Task: estimate the r²SCAN result for Fe4Mn [I4/m].
Answer: reflectance dip wavelength 440 nm and dip reflectivity R_dip 46 %

Task: estimate the r²SCAN result for La2O13Te2W2 [P-1].
Answer: Bader partial charge averaged over La sites 2.30 e, Bader partial charge averaged over W sites 3.06 e, Bader partial charge averaged over Te sites 2.39 e and Bader partial charge averaged over O sites -1.19 e

Q: What does r²SCAN give for Rb2InNpO6 [Fm-3m]?
A: The highest O NQR frequency is 1.29 MHz.

Q: What does r²SCAN+rVV10 give for C3H4CdIN3S [P21/c]?
A: The ∂Eg/∂p is 19.4 meV/GPa, the calculated derivative of the band gap with respect to ln V is -0.23 eV, the calculated aV (lowest direct gap) is -0.23 eV and the inverse volume compressibility is 11.7 GPa.

Q: What does r²SCAN give for BiHf2Ta [P4/mmm]?
A: The absorptive part ε2 of the interband dielectric function averaged from 800 to 2500 nm is 28.

Q: What does r²SCAN give for Ca4Ni2Zn3 [C2/m]?
A: The spectral extent of optical hyperbolicity is 0.00 eV and the absorptive part ε2 of the interband dielectric function averaged from 800 to 2500 nm is 38.

Task: estimate the r²SCAN+U result for Fe2O13Ru2Sr8 [C2/m].
Answer: mean Bader atomic volume of strontium 16.5 Å3, mean Bader atomic volume of iron 8.7 Å3, mean Bader atomic volume of ruthenium 18.1 Å3 and mean Bader atomic volume of oxygen 14.1 Å3

Task: estimate the r²SCAN result for C3Mn4Sc2Zn3 [C2/c].
Answer: formation enthalpy -0.33 eV/atom

Q: What does r²SCAN give for Al2Ni3 [P4/mmm]?
A: The volume-normalized absorption cross section of a small nanosphere in water (400–700 nm) is 23 μm²/μm³ and the volume-normalized absorption cross section of a small nanosphere in water (700–1350 nm) is 6.3 μm²/μm³.

Q: What does r²SCAN give for LaMg4Pd2 [P42/mnm]?
A: The nearest-neighbour Mg–Pd distance is 2.74 Å and the nearest-neighbour La–Pd distance is 3.02 Å.

Task: estimate the r²SCAN+rVV10 shifted to the HSE06 gap result for C12H11N5O2S [Pc].
Answer: calculated blueshift of the absorption onset from the bandgap 0.09 eV, direct optical absorption onset E_onset at 10 μm⁻¹ 2.77 eV, direct-transition absorption coefficient α(589 nm) 0.00 per μm and η_max of an ideal 0.5 μm thick solar cell (direct transitions only) 9.7 %

Q: What does r²SCAN give for MgPd14Ta [P4/mmm]?
A: The mean Bader atomic volume of magnesium is 5.3 Å3, the mean Bader atomic volume of tantalum is 12.6 Å3 and the mean Bader atomic volume of palladium is 15.9 Å3.